First-principles data

PBEsol+DMFT gives Cu(Co) in CoGaGe (No. 129) (substituted fraction x = 1/8) a largest lasting moment of a d shell in the paramagnet of 0.309 μB and a largest instantaneous moment of a d shell of 1.375 μB.

PBEsol+DMFT predicts that Ti(W) (site 3 of 5) in V2W5C2N5 (No. 156) (20% Ti-doped) has a largest lasting moment of a d shell in the paramagnet of 0.190 μB and a largest instantaneous moment of a d shell of 1.736 μB.

PBEsol+DMFT predicts that Li8NbO6 (No. 148) has a largest lasting moment of a d shell in the paramagnet of 0.895 μB and a largest instantaneous moment of a d shell of 1.480 μB.

PBEsol+DMFT gives the (010) face of FeGaGe (No. 70) (4.3 Å thick film) a largest lasting moment of a d shell in the paramagnet of 1.753 μB, a largest instantaneous moment of a d shell of 2.287 μB and a mass enhancement of the quasiparticles of 3.798.

PBEsol+DMFT predicts that the (110) face of MnFeAs (No. 216) (3.8 Å thick film) has a largest lasting moment of a d shell in the paramagnet of 3.104 μB and a largest instantaneous moment of a d shell of 3.387 μB.

PBEsol+DMFT predicts that Li(Cu) in η-carbide-type Ti4Cu2O (substituted fraction x = 1/8) has a largest lasting moment of a d shell in the paramagnet of 0.455 μB and a largest instantaneous moment of a d shell of 1.700 μB.

PBEsol+DMFT gives the (100) surface of Ti2VO6 (Pnnm) (4.7 Å film) a largest lasting moment of a d shell in the paramagnet of 0.898 μB and a largest instantaneous moment of a d shell of 1.566 μB.

PBEsol+DMFT gives Mo substituting for Al (next to 3 C) in Al6C3N2 (R-3m) (1 in 18) a largest lasting moment of a d shell in the paramagnet of 1.149 μB and a largest instantaneous moment of a d shell of 1.950 μB.

PBEsol+DMFT predicts that NiTeO4 (No. 74) (remark: not the ground state) has a largest lasting moment of a d shell in the paramagnet of 1.868 μB and a largest instantaneous moment of a d shell of 1.908 μB.

PBEsol+DMFT predicts that Pd substituting for Hf in rock-salt HfC (Fm-3m) (12.5% Pd) has a largest lasting moment of a d shell in the paramagnet of 0.018 μB and a largest instantaneous moment of a d shell of 1.007 μB.

PBEsol+DMFT predicts that CrCo2 (P21/m) has a largest lasting moment of a d shell in the paramagnet of 0.212 μB, a largest instantaneous moment of a d shell of 2.026 μB and a mass enhancement of the quasiparticles of 1.459.

PBEsol+DMFT predicts that Pd(B) in wurtzite BP (substituted fraction x = 1/36) has a largest lasting moment of a d shell in the paramagnet of 0.025 μB and a largest instantaneous moment of a d shell of 0.715 μB.